Calculated properties

Within PBEsol, MgSc₂Se₂S₂ (space group C2, monoclinic) is found to have a calculated smallest direct gap of 2.215 eV.
Within PBEsol, FeNiCu2 (space group I-4m2) (on the lattice of FePtCu2) is found to have an orbital moment of the most magnetic element of 0.087 μB.
Within TPSS, Bi₂AsSeCl (space group I4̄m2, tetragonal) (pressurized to 2 GPa) is found to have a density of states within about 0.2 eV of the Fermi level of 0.103 states/eV per atom.
Within r2SCAN+D3(BJ), ordered Zr₀.₂Ti₀.₈Te₂ (space group P3̄m1, trigonal) is found to have an elastic constant C33 of 41.48 GPa, an elastic constant C44 of 17.03 GPa and a Poisson's ratio (Hill average) of 0.220.